| compound | case | functional | remark | C_Q(⁶⁷Zn) [MHz] |
|---|---|---|---|---|
| glassy InGaZnO₄ | Zn atom (bonded to 4 O; 3.67 Å from the defect) at an O vacancy (charge +2; the missing O was bonded to 2 In and 2 Zn; nearest metals Zn at 2.2 Å, In at 2.4 Å, In at 2.4 Å, Ga at 3.0 Å and Zn at 3.5 Å) | LAK on r2SCAN geometries | such values missed their lab check; a learned potential made the glass; includes a lasting rearrangement of the glass; the sign means little, as η is near 1 | 9.3 |